Crystal  Symmetry  Method  Mean electron mass [m_e]  lab value
WMoTe2Se2  No. 187  r2SCAN+rVV10  0.47  -
SrCuSbS3  No. 11  r2SCAN meta-GGA  0.43  -
Cs3Pb2Br3Cl4  No. 71  r2SCAN+rVV10  0.28  -
Ba2Zn3As2O2  No. 139  r2SCAN meta-GGA  0.23  -
Y3CBr5  No. 2  r2SCAN+rVV10  1.80  -
CsCdHSe2  Cmme  r2SCAN+rVV10  0.25  -
SrCuHgF6  No. 5  r2SCAN meta-GGA  36.00  -
Tl3Ce2BiSe6  No. 12  r2SCAN+rVV10  0.29  -
C19H16N2  No. 2  r2SCAN+rVV10  2.80  -
Ti2PS10  No. 18  r2SCAN+rVV10  1.70  -
EuGd(PO4)2  No. 119  r2SCAN meta-GGA  32.00  -
C2H5N3O4S2  No. 19  r2SCAN+rVV10  7.90  -
Tl2Ac2Ti3O10  I4/mmm  r2SCAN+rVV10  0.68  -
wurtzite boron phosphide  No. 186  r2SCAN meta-GGA  0.34  BP (zincblende, F-43m): electron mass 0.67 m_e (300 K)
CaRuO4  Pbcn  r2SCAN meta-GGA  7.90  -
KNdCdCl6  No. 163  r2SCAN+rVV10  1.40  -